Computed values

PW91 run on Zn2SSe (space group R3m), (11-20) surface, 7.8 Å film finished: electron affinity = 3.70 eV
PET-OMat-S+D3(BJ) (machine-learned potential) run on Cd3HgSTeSe2 (space group Cm) finished: shear modulus (Hill average) = 13.20 GPa, Young's modulus (Hill average) = 36.15 GPa, highest zone-centre vibration of the computed cell = 252.5 cm⁻¹, energy of mixing from Cd3HgSTe3 and Cd3HgSSe3 in the R3m structure = 6.574 meV/atom, Poisson's ratio (Hill average) = 0.369, longitudinal speed of sound in a polycrystal = 3.241 km/s